DFT results

ZnAuRhZr (I-4m2) by DFT-r2SCAN => field gradient Vzz (Zr) -0.19 ×10²¹ V/m², field gradient's asymmetry (Zr) 0.00, quadrupole coupling size (Zr) 0.803 MHz, highest NQR line (Zr) 0.241 MHz, field gradient Vzz (Rh) -5.35 ×10²¹ V/m², field gradient's asymmetry (Rh) 0.00
PuCuFrS3 (Cmcm) by r2SCAN+rVV10 => field gradient Vzz (Fr) 18.1 ×10²¹ V/m², field gradient's asymmetry (Fr) 0.80, field gradient Vzz (Cu) -0.48 ×10²¹ V/m², field gradient's asymmetry (Cu) 0.58, quadrupole coupling size (Cu) 2.58 MHz, highest NQR line (Cu) 1.36 MHz
Ni3AuN (Pmmm) by DFT-r2SCAN => field gradient Vzz (N) -3.43 ×10²¹ V/m², field gradient's asymmetry (N) 0.15, quadrupole coupling size (N) 1.70 MHz, highest NQR line (N) 1.34 MHz
Tl3Ce3US8 (R-3m) by r2SCAN+rVV10 => field gradient Vzz (Tl) -6.36 ×10²¹ V/m², field gradient's asymmetry (Tl) 0.17
Au4Ag3Mn (I4/mmm) by DFT-r2SCAN => field gradient Vzz (Mn) -0.97 ×10²¹ V/m², field gradient's asymmetry (Mn) 0.00, quadrupole coupling size (Mn) 7.70 MHz, highest NQR line (Mn) 2.31 MHz
BiTe2Br4 (P-1) by r2SCAN+rVV10 => field gradient Vzz (Bi) -16.8 ×10²¹ V/m², field gradient's asymmetry (Bi) 0.21, quadrupole coupling size (Bi) 172 MHz, highest NQR line (Bi) 28.5 MHz
Nb4C2AsS (P-6m2) by DFT-r2SCAN => field gradient Vzz (S) 3.10 ×10²¹ V/m², field gradient's asymmetry (S) 0.00, quadrupole coupling size (S) 5.19 MHz, highest NQR line (S) 2.60 MHz
Tl3CeSc2S6 (C2/m) by r2SCAN+rVV10 => field gradient Vzz (Sc) 0.38 ×10²¹ V/m², field gradient's asymmetry (Sc) 0.59, quadrupole coupling size (Sc) 2.05 MHz, highest NQR line (Sc) 0.423 MHz
BaSe2 (I41/amd) by r2SCAN+rVV10 => field gradient Vzz (Ba) 5.61 ×10²¹ V/m², field gradient's asymmetry (Ba) 0.00, quadrupole coupling size (Ba) 32.0 MHz, highest NQR line (Ba) 16.0 MHz, field gradient Vzz (Se) 56.4 ×10²¹ V/m², field gradient's asymmetry (Se) 0.01
GdVO3 (Pc) by r2SCAN+U => field gradient Vzz (Gd) 14.4 ×10²¹ V/m², field gradient's asymmetry (Gd) 0.24, quadrupole coupling size (Gd) 442 MHz, highest NQR line (Gd) 223 MHz, field gradient Vzz (V) -8.12 ×10²¹ V/m², field gradient's asymmetry (V) 0.07
C16H19OP (Pc) by r2SCAN+rVV10 => field gradient Vzz (P) -1.64 ×10²¹ V/m², field gradient's asymmetry (P) 0.30, field gradient Vzz (O) 8.53 ×10²¹ V/m², field gradient's asymmetry (O) 0.04, quadrupole coupling size (O) 5.28 MHz, highest NQR line (O) 1.58 MHz
AlAuTa (P4/nmm) by DFT-r2SCAN => field gradient Vzz (Ta) 7.65 ×10²¹ V/m², field gradient's asymmetry (Ta) 0.00, quadrupole coupling size (Ta) 586 MHz, highest NQR line (Ta) 126 MHz, field gradient Vzz (Al) -0.99 ×10²¹ V/m², field gradient's asymmetry (Al) 0.00
SrRhPdGe2 (P4/nmm) by DFT-r2SCAN => field gradient Vzz (Pd) -3.74 ×10²¹ V/m², field gradient's asymmetry (Pd) 0.00, quadrupole coupling size (Pd) 59.7 MHz, highest NQR line (Pd) 17.9 MHz
SrAg4Sn (F-43m) by DFT-r2SCAN => field gradient Vzz (Sr) 0.00 ×10²¹ V/m², field gradient Vzz (Ag) -9.96 ×10²¹ V/m², field gradient's asymmetry (Ag) 0.00, field gradient Vzz (Sn) 0.00 ×10²¹ V/m²
Sc2PtAg (P4/mmm) by DFT-r2SCAN => field gradient Vzz (Sc) 1.35 ×10²¹ V/m², field gradient's asymmetry (Sc) 0.73, quadrupole coupling size (Sc) 7.20 MHz, highest NQR line (Sc) 1.45 MHz, field gradient Vzz (Ag) -1.97 ×10²¹ V/m², field gradient's asymmetry (Ag) 0.00
In5ZrSc6 (Immm) by DFT-r2SCAN => field gradient Vzz (Zr) -4.42 ×10²¹ V/m², field gradient's asymmetry (Zr) 0.31, quadrupole coupling size (Zr) 18.8 MHz, highest NQR line (Zr) 5.55 MHz
CaSrAsI (R3m) by r2SCAN+rVV10 => field gradient Vzz (I) 1.10 ×10²¹ V/m², field gradient's asymmetry (I) 0.00, quadrupole coupling size (I) 18.2 MHz, highest NQR line (I) 5.47 MHz
PdNiLaCa (Amm2) by DFT-r2SCAN => field gradient Vzz (Pd) -6.53 ×10²¹ V/m², field gradient's asymmetry (Pd) 0.35, quadrupole coupling size (Pd) 104 MHz, highest NQR line (Pd) 30.6 MHz
TaFeTe2 (P21/c) by r2SCAN+rVV10 => field gradient Vzz (Fe) 5.11 ×10²¹ V/m², field gradient's asymmetry (Fe) 0.21, field gradient Vzz (Ta) 22.1 ×10²¹ V/m², field gradient's asymmetry (Ta) 0.87, quadrupole coupling size (Ta) 1693 MHz, highest NQR line (Ta) 333 MHz
MnYbF5 (C2/c) by r2SCAN+U => field gradient Vzz (Mn) 4.02 ×10²¹ V/m², field gradient's asymmetry (Mn) 0.25, quadrupole coupling size (Mn) 32.1 MHz, highest NQR line (Mn) 9.51 MHz
In2Mg6Sr (P4/mmm) by DFT-r2SCAN => field gradient Vzz (Sr) 1.89 ×10²¹ V/m², field gradient's asymmetry (Sr) 0.00, quadrupole coupling size (Sr) 13.9 MHz, highest NQR line (Sr) 2.32 MHz, field gradient Vzz (In) 4.98 ×10²¹ V/m², field gradient's asymmetry (In) 0.00
Al2Rh4FeMg (P4/mmm) by DFT-r2SCAN => field gradient Vzz (Mg) -0.06 ×10²¹ V/m², field gradient's asymmetry (Mg) 0.00, quadrupole coupling size (Mg) 0.269 MHz, highest NQR line (Mg) 0.081 MHz, field gradient Vzz (Fe) 0.70 ×10²¹ V/m², field gradient's asymmetry (Fe) 0.00
Co3Zr2Sc (P-3m1) by DFT-r2SCAN => field gradient Vzz (Sc) 0.08 ×10²¹ V/m², field gradient's asymmetry (Sc) 0.00, quadrupole coupling size (Sc) 0.420 MHz, highest NQR line (Sc) 0.090 MHz
RhBaP (Cmce) by DFT-r2SCAN => field gradient Vzz (Ba) -4.06 ×10²¹ V/m², field gradient's asymmetry (Ba) 0.27, quadrupole coupling size (Ba) 23.2 MHz, highest NQR line (Ba) 11.7 MHz, field gradient Vzz (Rh) 12.0 ×10²¹ V/m², field gradient's asymmetry (Rh) 0.23